Task: estimate the DFT-r2SCAN result for Mo substituting for Si at the Si core of a 90° Shockley partial in SiC (No. 216) (Burgers vector 1/6⟨112⟩, line along ⟨110⟩, glide plane (111), core structure: glide set, with the double-period reconstruction, one defect per 12.3 Å of line).
Answer: nearest-neighbor distance of Mo at the dislocation core, charge state +1 1.99 angstrom, Löwdin Q(Mo), core site, charge state +1 1.10 e, local magnetic moment of Mo at the dislocation core, charge state +1 (Hirshfeld partitioning) 0.78 Bohr magnetons, distance r from the core center, most stable site, charge state +1 1.9 angstrom and percentage excess in Voronoi volume, in the pristine core, at its preferred site in charge state +1 9.2 %